[PBEsol] Sn diffusion along the coincidence interface of Cu(111) with bcc Ta(110), 14:10 coincidence cell, rotation angle 10.2°, Ta strained by 3.1% and -2.7% (remark: the same calculation in r2SCAN missed its lab check; an idealized interface): segregation energy from its most stable site in bulk Cu (negative if bound) = -0.42 eV